crystal, space group, case, observed, functional, remark, result
Sc3GeS2, "P-3m1, #164", -, -, DFT (PBEsol), -, volume per atom 18.1 Å3/atom
Ag2Al2SSe3, "C2, #5", -, -, HSE06 hybrid DFT, -, shortest nearest-neighbor distance 2.269 Å
Ga4TeSeS2, "Pm, #6", "sheet, 2 monolayers", -, r2SCAN+D3(BJ)-ATM, doubtful, valence band maximum below the vacuum level 5.33 eV
ScZr3Sn2, "P-4m2, #115", "Si-on-Sn substitution (Si_Sn), 1/8 substitution", -, r2SCAN meta-GGA, -, unit-cell parameter a 4.155 Å; cell length c 7.870 Å; mean distance between the dopant and its 9 nearest neighbours 2.881 Å; relative change in volume per atom -1.930 %
β′-MoO3, -, -, MoO3 (Pnma): formation enthalpy = -744.6 kJ/mol (298 K), r2SCAN meta-GGA, -, enthalpy of formation -2.07 eV per atom
scheelite-type SrMoO4, I41/a, "Ba substituting for Sr, 1 in 8", -, HSE06 hybrid DFT, doubtful: it includes the strain energy of another functional's geometry, substitutional energy 0.13 eV
Ba3Ca3AsP5, "R3, #146", -, -, r2SCAN+rVV10, doubtful: it includes the strain energy of another functional's geometry, energy relative to the composition-weighted average of BaCaAs2 and BaCaP2 in their P-6m2 forms 3.799 meV/atom
MoNi2, Cmcm, "(001) surface, 6.2 Å film", -, r2SCAN meta-GGA, -, density of electronic states g(E) within roughly 0.2 eV on either side of the Fermi level 0.792 states/eV per atom
HfSnS2Te2, "P3m1, #156", "Bi-on-Te substitution (Bi_Te) (site 4 of 4), 1/12 substitution", -, r2SCAN+D3(BJ), -, unit-cell parameter a 3.808 Å; cell length c 25.57 Å; mean distance between the dopant and its 3 nearest neighbours 2.979 Å; relative change in volume per atom -0.607 %
Cs2BaZnCdS4, "Cm, #8", -, -, DFT (PBEsol), -, enthalpy of formation -1.22 eV per atom
Sn8Ge7Si, "P1, #1", "As-on-Sn substitution (As_Sn) (site 3 of 8), 1/16 substitution", -, DFT (PBEsol), -, density of electronic states g(E) within roughly 0.4 eV on either side of the Fermi level 0.201 states/eV per atom
AmP (110) surface, "Fm-3m, #225", 11.9 Å thick film, -, HISS, -, calculated band-gap energy 0.00 eV
Li2CaAg2P2 (10-11) surface, "R-3m, #166", 3.6 Å thick film, -, MS-B86bl, -, calculated direct band gap 0.264 eV
LaPt (110) surface, "Fm-3m, #225", 8.4 Å thick film, -, CHGNet 0.3.0 (machine-learned potential), -, γ_surf 0.69 J m-2
Sc3In3Sb2Te4, "P-1, #2", -, -, r2SCAN meta-GGA, -, volume per atom 29.3 Å3/atom
SrPdAgGe2, I-4m2, "Sb substituting for Ge, 1 in 10", -, TM, -, density of electronic states g(E) within roughly 0.4 eV on either side of the Fermi level 0.431 states/eV per atom